## YInSe2 (space group R-3m, #166)
SOGGA results
elastic tensor component C33: 84.58 GPa
elastic tensor component C44: 31.51 GPa
Voigt-Reuss-Hill Poisson ratio ν_VRH: 0.248
vL (polycrystal): 3.722 km/s
S-wave velocity of the polycrystalline material: 2.154 km/s
ΘD (elastic): 238.3 K

## MoNi5 (space group Cmmm, #65), under an applied pressure of 8 GPa
DFT-PBEsol results
cell volume per atom: 10.8 Å³/atom

## Hg2GePbBi4 (space group I-4, #82)
DFT (LDA) results
remark: doubtful: it includes the strain energy of another functional's geometry
formation enthalpy: 0.21 eV/atom

## B20 nickel monosilicide
LDA (VWN) results
DOS near EF (about ±0.2 eV): 0.331 states/eV per atom